Simulation summary

We ran r²SCAN on CuSi4Zr2 (space group Cmcm) and found that its B0 is 135 GPa.
We ran r2SCAN+rVV10 on C5H5BrCuN3O2 (space group P2_1/c) and found that its B0 is 18 GPa.